{"formula": "Hf2Al3", "sg": "Fdd2", "case": "(100) surface, 7.1 Å film", "xc": "r2SCAN", "vacuum work function [eV]": 3.97}